Computed values

## Cu (space group Fm-3m, No. 225), random distribution of Sb on the Cu sublattice, 2.9 per 100 lattice sites
LDA on PBEsol geometries results
density of states at the Fermi level: 0.29 states/(eV atom)

## CuAl2 (space group I4/mcm, No. 140), random distribution of Co on the Cu sublattice, 2.9 per 100 lattice sites, or 9% of the Cu sites
LDA on PBEsol geometries results
density of states at the Fermi level: 0.37 states/(eV atom)

## LaSi2 (space group I41/amd, No. 141), antisite mixing between the sublattices, long-range order parameter 0.74, where 1 is ordered and 0 random
PBEsol results
remark: from only two cells; the lattice partly rebuilt itself on relaxing; a cell changed shape, which a film might not allow; not fully relaxed
density of states at the Fermi level: 0.51 states/(eV atom)
energy above the perfect crystal: 0.181 eV/atom

## Rh (space group Fm-3m), randomly placed Ru atoms on Rh sites, 5.8 per 100 lattice sites
r²SCAN on PBEsol geometries results
density of states at the Fermi level: 1.1 states/(eV atom)

## RuAl (space group Pm-3m, No. 221), random distribution of W on the Al sublattice, 6.1 per 100 lattice sites, or 12% of the Al sites
r²SCAN on PBEsol geometries results
density of states at the Fermi level: 0.61 states/(eV atom)